Computed values

At the HSE06 on r2SCAN geometries level, an O atom (bonded to 1 Ga and 2 Zn at 1.80 to 1.99 Å) in amorphous phase of In-Ga-Zn-O with 1:3:2 cation stoichiometry (non-defective cell, melt-quench realization 8) (remark: such values missed their lab check; a learned potential made the glass) shows a quadrupole coupling C_Q of ¹⁷O of 3.86 MHz. According to DFT-HSE06, O-site C (CO) in baddeleyite (ZrO2) (O site with 3 Zr ligands, mean bond length 2.09 Å, net spin moment 0 μB when the charge is +4 and 1 μB when it is +3) (remark: it has rearranged away from the named sites) has a mass-weighted displacement ΔQ between the charge states (+4/+3) of 2.32 amu^½ Å and a largest displacement of an atom between the charge states (+4/+3) of 0.20 Å. According to RPBE//rev-vdW-DF2, the reaction AlBr* → Al* + Br* on Al-terminated D023-ZrAl3(110) has an activation barrier from the adsorbed reactant of 0.32 eV and an energy of the transition state relative to the gas-phase reactant of -1.33 eV. At the rev-vdW-DF2//r2SCAN+rVV10 level, the etch step (*O)3SiF + HF(g) + NH3(g) → (*O)2SiF2 + *OH + NH3(g) (HF breaking the Si-O back bond, with NH3 as the proton's relay) on α-cristobalite SiO2(101) with 4.9 single Si-OH groups per nm² (lateral cell area of 1.63 nm²) (remark: not checked against measurements) shows a reaction energy (from the separated reactants to the separated products) of 0.20 eV, a reaction energy (from the separated reactants to the separated products, at the best site found) of -0.36 eV and a reaction energy (from the separated reactants to the adsorbed products, before desorption) of -0.41 eV. According to DD-PBE0 on HSE06 geometries, Si-site Al (AlSi) in ZrSiO4 in I4_1/amd (charge 0, spin 1/2, about Cs symmetry, nucleus: Zr with 8 O at 2.10 to 2.36 Å, 2.36 Å from the atom with the most spin) (remark: a lower, rearranged state exists; the isotropic part lacks core polarization) has an axial ⁹¹Zr hyperfine coupling b (A∥ = a + 2b) of 0.34 MHz. At the harmonic transition-state theory on optB88-vdW//rev-vdW-DF2 level, the reaction CH3CH(CH3)OH* → CH3C(CH3)OH* + H* on Rh(111) precovered with 1.9 (MeCp) per nm² (1.57 nm² cell) (remark: the same calculation in rev-vdW-DF2 missed its lab check on clean surfaces' barriers; any barrier to entering the layer is left out; may be too fast, as any rise to the separated fragments isn't counted) shows a log10 of the reaction probability per collision from the gas (300 °C, if the layer doesn't block it) of -2.9. According to DFT-r2SCAN, substitutional W on the Al sublattice at the NiAl(110)/N-terminated wurtzite AlN(000-1) coincidence interface (areal solute density 1/0.93 nm⁻², commensurate 8:11 surface cells, θ = 12.4°, ε(AlN) = 3.7%, -2.7%) (remark: not checked against measurements; an idealized interface, with no sites tried inside the AlN; the conductor would break within itself first) has a free-surface segregation energy from a substitutional site in bulk NiAl (negative if bound) (solute on the NiAl fracture surface) of -0.51 eV. At the DFT-r2SCAN level, C on Si's site next to Ga on Si's site in 4H-SiC in P63mc (4H polytype, charge -1, Cs symmetry, local vibrational mode: the 2nd highest of 4, mostly of atoms other than the defect's C, in a phonon gap) (remark: its lab check passed, but had no case like this) shows a harmonic wavenumber of 698 cm-1.